First-principles data

a 6-atom Sb cluster on Ti(0001), unreacted with the surface | DFT (PBEsol) (remark: the same calculation in r2SCAN+rVV10 missed its lab check; a larger cell may hold a lower, longer shape; the program warned about an electronic state; the slab's magnetism may be an artefact) | energy of the heaped or upright form less the flat-lying form: 4.53 eV
W_4 on single-layer MoS2, unreacted with the surface | DFT (PBEsol) (remark: the same calculation in r2SCAN+rVV10 missed its lab check; rests on an intact structure that is metastable against reacting with the surface; the flat form isn't level) | energy of the heaped or upright form less the flat-lying form: -1.23 eV
adsorbed Sn cluster of size n = 3 on Co(0001), unreacted with the surface | RPBE (remark: the same calculation in r2SCAN+rVV10 missed its lab check) | energy of the heaped or upright form less the flat-lying form: 1.46 eV
Ni_4/hydroxylated α-Al2O3(0001) with 15.3 μ-OH per nm², unreacted with the surface | r2SCAN+rVV10 (remark: this method missed its lab check; may include a change of the surface itself; the flat form isn't level) | energy of the heaped or upright form less the flat-lying form: -0.57 eV
Cu_5/SiO2(101) (α-cristobalite, 2.4 OSiMe3 nm⁻², 2.4 OH nm⁻²), unreacted with the surface | rev-vdW-DF2 (remark: the same calculation in r2SCAN+rVV10 missed its lab check; may include a change of the surface itself; an atom lies within the surface; the flat form isn't level) | energy of the heaped or upright form less the flat-lying form: -0.71 eV
6-atom Ag cluster on Ru(0001), with a full layer of H in fcc hollows, unreacted with the surface | r2SCAN+rVV10 (remark: this method missed its lab check) | energy of the heaped or upright form less the flat-lying form: -0.10 eV
2-atom Ir cluster on the bare TaC(100) surface, unreacted with the surface | DFT (PBEsol) (remark: the same calculation in r2SCAN+rVV10 missed its lab check) | energy of the heaped or upright form less the flat-lying form: 3.13 eV
5-atom Mn cluster on the bare AlN(10-10) surface, unreacted with the surface | DFT (PBEsol) (remark: the same calculation in r2SCAN+rVV10 missed its lab check) | energy of the heaped or upright form less the flat-lying form: 0.67 eV
Ti_6 on single-layer WS2, unreacted with the surface | HSE06+D3(BJ)//r2SCAN+rVV10 (remark: the same calculation in r2SCAN+rVV10 missed its lab check; rests on an intact structure that is metastable against reacting with the surface; the program warned about an electronic state) | energy of the heaped or upright form less the flat-lying form: -0.39 eV
a 5-atom Fe cluster on bare TiN(100), unreacted with the surface | r2SCAN+rVV10 (remark: this method missed its lab check; its magnetic state differs between methods) | energy of the heaped or upright form less the flat-lying form: -0.57 eV
4-atom Sb cluster on single-layer hexagonal BN, unreacted with the surface | DFT (PBEsol) (remark: the same calculation in r2SCAN+rVV10 missed its lab check) | energy of the heaped or upright form less the flat-lying form: -1.98 eV
6-atom Ir cluster on the bare RuO2(110) surface, unreacted with the surface | RPBE (remark: the same calculation in r2SCAN+rVV10 missed its lab check; the slab's magnetism may be an artefact) | energy of the heaped or upright form less the flat-lying form: -0.57 eV
a 6-atom Ta cluster on Ir(111), unreacted with the surface | RPBE (remark: the same calculation in r2SCAN+rVV10 missed its lab check; a larger cell may hold a lower, longer shape) | energy of the heaped or upright form less the flat-lying form: 0.66 eV
a 5-atom Au cluster on W(110), unreacted with the surface | DFT (PBEsol) (remark: the same calculation in r2SCAN+rVV10 missed its lab check) | energy of the heaped or upright form less the flat-lying form: 0.77 eV
6-atom Ti cluster on the bare MgO(100) surface, unreacted with the surface | HSE06+D3(BJ)//r2SCAN+rVV10 (remark: the same calculation in r2SCAN+rVV10 missed its lab check) | energy of the heaped or upright form less the flat-lying form: -0.60 eV
6-atom Pd cluster on the bare GaN(10-10) surface, unreacted with the surface | rev-vdW-DF2 (remark: the same calculation in r2SCAN+rVV10 missed its lab check; a larger cell may hold a lower, longer shape) | energy of the heaped or upright form less the flat-lying form: 0.14 eV
Ru_5 cluster supported on bare rutile TiO2(110), unreacted with the surface | DFT (PBEsol) (remark: the same calculation in r2SCAN+rVV10 missed its lab check; depends on the slab's thickness) | energy of the heaped or upright form less the flat-lying form: -1.70 eV
adsorbed W cluster of size n = 4 on Ta(110), unreacted with the surface | DFT (PBEsol) (remark: the same calculation in r2SCAN+rVV10 missed its lab check) | energy of the heaped or upright form less the flat-lying form: 2.15 eV
Co_3 supported on CH3-passivated Si(111), every top-layer Si atom capped by a single CH3, unreacted with the surface | r2SCAN+rVV10 (remark: this method missed its lab check; may include a change of the surface itself; an atom lies within the surface; the flat form isn't level) | energy of the heaped or upright form less the flat-lying form: 2.03 eV
a 6-atom W cluster on bare monoclinic HfO2(-111), unreacted with the surface | r2SCAN+rVV10 (remark: this method missed its lab check) | energy of the heaped or upright form less the flat-lying form: -1.36 eV
W cluster of 4 atoms on β-Si3N4(10-10) carrying 4.5 NH2/nm² and 4.5 NH/nm², unreacted with the surface | DFT (PBEsol) (remark: the same calculation in r2SCAN+rVV10 missed its lab check; rests on an intact structure that is metastable against reacting with the surface; the flat form isn't level) | energy of the heaped or upright form less the flat-lying form: -0.27 eV
Fe_5 on single-layer WSe2, unreacted with the surface | DFT (PBEsol) (remark: the same calculation in r2SCAN+rVV10 missed its lab check) | energy of the heaped or upright form less the flat-lying form: -1.19 eV
Bi_5 on bare β-Mo2N-type tetragonal W2N(001), unreacted with the surface | r2SCAN+rVV10 (remark: this method missed its lab check; a much lower form may have been missed; the program warned about an electronic state; the slab's magnetism may be an artefact; the surface is metastable, as it has a lower form) | energy of the heaped or upright form less the flat-lying form: 4.06 eV
a 5-atom Cu cluster on bare RuAl(110), unreacted with the surface | RPBE (remark: the same calculation in r2SCAN+rVV10 missed its lab check) | energy of the heaped or upright form less the flat-lying form: 0.42 eV
adsorbed W cluster of size n = 6 on Al(111), unreacted with the surface | r2SCAN+rVV10 (remark: this method missed its lab check; rests on an intact structure that is metastable against reacting with the surface) | energy of the heaped or upright form less the flat-lying form: -0.34 eV
a 4-atom W cluster on Cu(100), unreacted with the surface | RPBE (remark: the same calculation in r2SCAN+rVV10 missed its lab check) | energy of the heaped or upright form less the flat-lying form: 1.18 eV
Au4 cluster adsorbed on the bare (100) surface of distorted cubic TaN, unreacted with the surface | r2SCAN+rVV10 (remark: this method missed its lab check; the thin slab's layers came apart, and that gain counts as binding; a larger cell may hold a lower, longer shape; the slab's magnetism may be an artefact; a soft, vacancy-free slab, unlike the real crystal) | energy of the heaped or upright form less the flat-lying form: 0.25 eV
6-atom cobalt nucleus on the graphene surface, unreacted with the surface | r2SCAN+rVV10 (remark: this method missed its lab check) | energy of the heaped or upright form less the flat-lying form: -2.47 eV